Simulation summary

Task: estimate the r²SCAN-D4//ωB97X-D3(BJ) result for the reactant complex of the gas-phase oxidative addition CuCl + H2O → CuH(OH)Cl (singlet) (remark: not checked against measurements).
Answer: enthalpy at 298 K relative to the separated reactants -124.1 kJ/mol

Task: estimate the ωB97M-V//ωB97X-D3(BJ) (ωB97X-V for some structures) result for an intermediate of the gas-phase ligand exchange WOF4 + AlH3 → WH(O)F3 + AlH2F (singlet, with both the old and the new bonds) (remark: not checked against measurements).
Answer: enthalpy at 298 K relative to the separated reactants -127.7 kJ/mol

Q: What does r²SCAN-D4//ωB97X-D3(BJ) give for the entrance-channel complex of the gas-phase MoCl₅ + HOSiH₂OSiH₂OH → Mo(OSiH₂OSiH₂OH)Cl₄ + HCl reaction (doublet; path: proton relay through the neighboring OH; second reactant: a molecular model of a pair of neighbouring silanols; surface modeled: silica) (remark: not checked against measurements)?
A: The enthalpy at 298 K relative to the separated reactants is -66.7 kJ/mol.

Task: estimate the r²SCAN-D4//ωB97X-D3(BJ) result for the product complex of the gas-phase ligand exchange Al(CH3CH(CH3)O)(CH3)2 + SiH2Cl2 → Al(CH3CH(CH3)O)(CH3)Cl + SiH2ClCH3 (S = 0) (remark: not checked against measurements).
Answer: enthalpy at 298 K relative to the separated reactants -122.3 kJ/mol

Task: estimate the ωB97M-V//ωB97X-D3(BJ) result for the reactant complex of the gas-phase insertion TaCl5 + SiCl2 → Ta(SiCl3)Cl4 (singlet) (remark: not checked against measurements).
Answer: enthalpy at 298 K relative to the separated reactants -50.3 kJ/mol

Task: estimate the r²SCAN-D4//ωB97X-D3(BJ) result for the RhCl(PF₃)₂···CH₃OH precursor complex on the gas-phase oxidative-addition pathway to RhH(CH₃O)Cl(PF₃)₂ (S = 0) (remark: not checked against measurements).
Answer: enthalpy at 298 K relative to the separated reactants -114.4 kJ/mol

Q: What does PW6B95-D3(BJ)//ωB97X-D3(BJ) give for the reactant complex of the gas-phase ligand exchange Si(CH3)3(N(CH3)2) + BH3 → SiH(CH3)3 + BH2N(CH3)2 (S = 0) (remark: not checked against measurements)?
A: The enthalpy at 298 K relative to the separated reactants is -141.3 kJ/mol.

Q: What does r²SCAN-D4//ωB97X-D3(BJ) give for the reactant complex of the gas-phase ligand exchange MoCp(CO)2(NO) + AlH3 → MoH(CO)2(NO) + AlH2Cp (S = 0) (remark: not checked against measurements)?
A: The enthalpy at 298 K relative to the separated reactants is -56.6 kJ/mol.